The reaction [C11H19O2]* + Ru(tmm)(CO)3 → [C11H19O2]Ru(tmm)(CO)2* + CO (Ru(tmm)(CO)3 = tricarbonyl(trimethylenemethane)ruthenium) at a full inhibitor layer of 2,2,6,6-tetramethyl-3,5-heptanedione (enol) (bound by Hthd + NH2* → C11H19O2* + NH3; 1.7 per nm²) on amorphous Si3N4 surface with 4.3 NH2 nm⁻² and 4.3 NH nm⁻² (1.16 nm² cell) was studied in optB88-vdW//r²SCAN+rVV10 (remark: not checked against measurements; its edge-sharing tetrahedra may be unusually reactive; one patch of a glass that a learned potential made; the slab has a lower form), where its reaction energy (from the separated reactants to the adsorbed products) equals 1.41 eV and its reaction energy (from the separated reactants to the separated products) equals 1.48 eV.
Within r²SCAN+rVV10, wurtzite GaN with Zn on 2.08% of the cation sites and O on 2.08% of the anion sites (stress-free, one quasi-random Ga47ZnN47O cell) (remark: not checked against measurements) is found to have a static permittivity perpendicular to c (at fixed strain) of 9.58 and a static permittivity along c (at fixed strain) of 10.58.
Within transition-state theory on HSE06-D3(BJ)//r²SCAN+rVV10, SiH2Cl2 adsorbed on pristine Ge(100) with tilted dimers in a p(2×2) arrangement (1.28 nm² cell) (remark: not checked against measurements) is found to have a Arrhenius activation energy of molecular desorption (250 °C) of 0.56 eV, a log10 of the rate constant of molecular desorption in s⁻¹ (150 °C) of 9.2, a log10 of the rate constant of molecular desorption in s⁻¹ (250 °C) of 10.6, a log10 of the rate constant of molecular desorption in s⁻¹ (350 °C) of 11.4 and a log10 of the rate constant of molecular desorption in s⁻¹ (450 °C) of 12.0.
Cobalt incorporated on the aluminum sublattice in zinc-blende aluminum arsenide (net spin 2 μB at charge 0 and 3 μB at charge -1) was studied in hybrid DFT (HSE06), where its transition level above valence band (0/-1) equals 0.24 eV and its transition level below conduction band (0/-1) equals 1.84 eV.
the gas-phase DEA channel GeF3(NH2) + e⁻ → GeF3 + NH2⁻ was studied in r²SCAN-D4//ωB97X-D3(BJ) (remark: not checked against measurements), where its thermochemical threshold energy at 0 K equals 3.07 eV.
Within DFT (r2SCAN), Si/IrAl(110), CsCl-type substrate, one adsorbed Si atom per cell (101 Å² surface cell) (remark: not checked against measurements; a wider cell would probably scatter more) is found to have a fraction of reflected electrons that keep their in-plane wavevector of 0.92 and a fraction of electrons reflected into another band of 0.06.
Within ωB97M-V//ωB97X-D3(BJ), gaseous Ir(OAc)3 (name: tris(acetato)iridium) is found to have a Ir 5d share of the extra electron's orbital in the relaxed anion of 81 %, a O 2p share of the extra electron's orbital in the relaxed anion of 13 % and a root-mean-square radius of the extra electron's orbital in the relaxed anion of 1.4 Å.
zinc blende AlN with Ca on 8.33% of the cation sites and Ta on 4.17% of the cation sites (stress-free, one quasi-random Al42Ca4Ta2N48 cell) was studied in HSE06 on r²SCAN+rVV10 geometries (remark: not checked against measurements), where its energy relative to the wurtzite phase equals 109.3 meV per formula unit.
The reaction SiCl2(g) + Cl* → SiCl3* (insertion in a surface bond) at a surface Si atom on chlorine-terminated Si(001)-2×1 surface (2.36 nm² cell) was studied in rev-vdW-DF2//r²SCAN+rVV10 (remark: not checked against measurements), where its adsorption energy before reaction (negative if bound) equals -0.26 eV and its reaction energy (from the separated reactants to the product) equals -1.31 eV.
Within DFT (r2SCAN), a pair made of a hydrogen interstitial and a vacancy on the silicon sublattice in alpha-quartz silicon dioxide (charge -1) is found to have a Bader charge of Si (one atom 3.1 Å from the defect's centre) of 3.21 e, a Bader charge of O (one atom 3.3 Å from the defect's centre) of -1.61 e, a Bader charge of O (mean over 3 atoms 3.4 Å from the defect's centre) of -1.61 e, a Bader charge of O (mean over 2 atoms 3.6 Å from the defect's centre) of -1.62 e, a Bader charge of O (mean over 2 atoms 3.7 Å from the defect's centre) of -1.62 e and a Bader charge of O (one atom 3.8 Å from the defect's centre) of -1.62 e.
wurtzite Ga0.75Sc0.25N with Al on 50% of the cation sites (stress-free, one quasi-random Al24Sc12Ga12N48 cell, lowest unconstrained path found for polarization reversal in 48 formula units) was studied in r²SCAN+rVV10 (remark: not checked against measurements), where its switching barrier equals 80.6 meV per formula unit.
Within r²SCAN+rVV10, a shorted FeCAP made of (001)-oriented Pca21 Hf0.5Zr0.5O2 and V(110) electrodes (8 cation planes thick, ordered alloy, bcc V strained to fit the film, abrupt single-domain model, polarization counted from cubic fluorite, planes counted from the interface that the polarization points away from) (remark: not checked against measurements) is found to have a mean cation Bader charge in cation plane 1 of 2.35 e, a mean cation Bader charge in cation plane 2 of 2.67 e, a mean cation Bader charge in cation plane 3 of 2.67 e, a mean cation Bader charge in cation plane 4 of 2.67 e, a mean cation Bader charge in cation plane 5 of 2.67 e and a mean cation Bader charge in cation plane 6 of 2.67 e.
The recoil ejection of HfF from the surface of initially bare monoclinic HfO2(-111), then modified (O replaced by 2 F: 5.3 per nm²) (kick along the outward normal to the group HfF as a whole, which has 3 Hf-O and 4 Hf-F bonds to the surface and whose Hf lies 1.86 Å below the highest atom, 1.31 nm² cell at 0 K, one trajectory after a recoil of 20.54 eV) was studied in r²SCAN molecular dynamics (remark: may be off, as the trajectory didn't conserve energy well), where its magnetic moment within the HfF's atomic spheres (at 113.55 fs) equals 0.00 μB, its magnetic moment within the HfF's atomic spheres (at 142.77 fs) equals 0.00 μB, its magnetic moment within the HfF's atomic spheres (at 171.8 fs) equals 0.00 μB, its magnetic moment within the HfF's atomic spheres (at 198.38 fs) equals 0.00 μB and its magnetic moment within the HfF's atomic spheres (at 234.59 fs) equals 0.00 μB.
a N3≡Ga• dangling bond near the SiO2/GaN polar-face interfaces (0.7 Å into the GaN from interface 1, the Ga face, (0001), of GaN against SiO2, total charge 0, reaction: among the atoms of Ga• + HCl, a step that breaks O-H and forms Ga-Cl) was studied in RPBE (remark: one path at one site in one model; a more direct path may be much lower; a doubtful saddle; no saddle lies above both ends; the products have a lower arrangement; not checked against measurements), where its reverse barrier equals 0.00 eV.
the junction between (0001)-oriented hcp Os and (111)-oriented fcc Rh (listed from the bottom up, strained by up to 0.9%, close-packed rows parallel) was studied in r²SCAN + Landauer transport (remark: this method missed its lab check; an idealized interface; it has moments that may be an artifact), where its specific resistance equals 0.464 fΩ m², its mean electron reflection probability (incident from the lower Os) equals 33.0 %, its mean electron reflection probability (incident from the upper Rh) equals 56.0 % and its Landauer conductance per area equals 0.9593 ×10¹⁵ S/m².
Within LAK on r²SCAN geometries, a Zn atom (bonded to 4 O; 3.96 Å from the defect) at interstitial H (charge -1; as a hydroxyl; nearest metals Zn at 2.4 Å, In at 2.6 Å, In at 2.6 Å, In at 2.9 Å and Zn at 3.2 Å) in amorphous InGaZnO4 of low density (4.75 g/cm³) (remark: such values missed their lab check; a learned potential made the glass; it may ionize in a larger cell; metals trap two of the electrons, and in HSE06 such forms are almost never as stable as charge +1) is found to have a quadrupole coupling C_Q of ⁶⁷Zn of 18.3 MHz.
decomposition of surface-bound C2H5 to CH3* and CH2* on Ru/Si-terminated CsCl-type RuSi (110) was studied in harmonic transition-state theory on rev-vdW-DF2 (remark: this method missed its lab check on barriers), where its log10 of the forward rate constant in s⁻¹ (200 °C) equals -4.7, its log10 of the forward rate constant in s⁻¹ (300 °C) equals -1.7, its log10 of the forward rate constant in s⁻¹ (400 °C) equals 0.4 and its log10 of the backward rate constant in s⁻¹ (300 °C, per site at unit coverages) equals 2.8.
Within transition-state theory on r²SCAN+rVV10, the reaction [C4H9S]* + MoF6 → F* + [C4H9S]MoF5* at a full inhibitor layer of butanethiol (bound by BuSH → C4H9S* + ½ H2; 5.6 per nm²) on bare TiN(100) surface (1.78 nm² cell, gas at 10 Pa) (remark: not checked against measurements; from a constrained structure, not a true saddle; its electronic state is in doubt; the adsorbed precursor is ionized, so this holds only at about one per cell; the reference layer relaxed to a lower form; the top may be a constrained point on the way into the layer; with estimated vibrations) is found to have a Arrhenius activation energy of the reaction from the adsorbed state (400 °C) of 1.65 eV, a log10 of the prefactor of the reaction from the adsorbed state in s⁻¹ (400 °C) of 12.2 and a log10 of the rate constant of the reaction from the adsorbed state in s⁻¹ (400 °C) of -0.2.
Within ωB97M-V/SMD//B3LYP-D4, the aqueous oxidation of the Si-Si bond of Si(OH)3-SiH2BH3⁻ (a cluster model of boron-doped silicon) by H2O2 (3 further explicit waters, etchant at 1 mol/L, an alternative to the lowest path found, one-step oxidation) (remark: this method missed its lab check) is found to have a Gibbs energy barrier at 25 °C (largest rise from the reactants or any minimum reached first) of 128.7 kJ/mol.
Within CCSD(T)//ωB97X-D3(BJ), gaseous OsF4 (name: osmium tetrafluoride) (remark: not checked against measurements; a large triples correction; a ground state's spin is unsure) is found to have a vertical ionization energy of 11.66 eV.
A C atom (in C7H9Ru; bonded to 3 C and Ru) of the adsorbed product of the step Ru(EtCp)2 → Ru(EtCp)* + EtCp* on Ru(0001) with one hcp-bound O atom per four top-layer Ru atoms (2×2 periodicity) (coverage 0.99 per nm²) was studied in RPBE ΔSCF on r²SCAN+rVV10 geometries (remark: not checked against measurements; the product may have lower forms), where its core-level C 1s binding-energy shift (relative to C bonded to 3 C and Ru in gaseous Ru(EtCp)2, after adding the adsorbate-free surface's work function) equals 0.00 eV.
Within transition-state theory on optB88-vdW//r²SCAN+rVV10 (no better than guessing on published processes), the initial uptake of Mo(CO)6 after the inhibitor trimethylamine (100 Pa; a full layer wherever it stays) on bare Mo(110) versus amorphous Si3N4 with surface densities of 4.3 nm⁻² NH2 and 4.3 nm⁻² NH (precursor at 10 Pa) (remark: r2SCAN+rVV10 missed its lab check on sticking probabilities; first steps on ideal surfaces, not a film's selectivity; one patch of a glass that a learned potential made; the slab has a lower form; this approach missed its lab check on selectivity; uptake on Mo(110) is rough) is found to have a log10 of the uptake rate on Mo(110) over that on Si3N4 (150 °C) of 6.4, a log10 of the uptake rate on Mo(110) over that on Si3N4 (250 °C) of 4.9 and a log10 of the uptake rate on Mo(110) over that on Si3N4 (350 °C) of 3.9.
Within PBE0-D3(BJ)//ωB97X-D3(BJ), the gas-phase ion-pair formation e⁻ + Mo(O)MeCl → MoOCl⁺ + CH3⁻ + e⁻ (remark: not checked against measurements) is found to have a thermochemical threshold energy at 0 K of 11.17 eV.
Within CCSD(T)//ωB97X-D3(BJ), the gas-phase dissociative electron attachment e⁻ + Te(iPr) → Te + iPr⁻ (remark: not checked against measurements; a structure keeps a stray imaginary mode) is found to have a thermochemical threshold energy at 0 K of 2.28 eV.